At the G0W0 from r2SCAN, with spin-orbit coupling where it matters, at 300 K level, tetragonal MgCdZn2Be4Te8 in P-4 (start: r²SCAN, carriers: holes) shows a m*_DOS (holes, G0W0) of 0.87 m_e.